Simulation summary

* hydroxylated m-HfO2(-111) slab with 2.3 singly coordinated and 2.3 bridge-bonded OH groups per nm² of surface, surface Hf atom (bonded to 6 O, and to Si of the adsorbate; 1.5 Å below the adsorbate-free surface's top heavy atom) beside intact adsorbed SiH2, surface coverage 0.76 nm⁻²: r2SCAN ΔSCF on r2SCAN+rVV10 geometries (remark: its lab check passed, but had no case like this; its calibration, in a metal, may not carry over; less sure for a transition metal in a compound) E_B(Hf 4f7/2) (adsorbate-free surface E_vac = 0, calibrated to one experimental line) 20.93 eV